Simulation summary

Formula & Space group & Method & V/N [A^3/atom] \\
\hline
Nb4W2Si3Ge & Imma & r²SCAN & 15.5 \\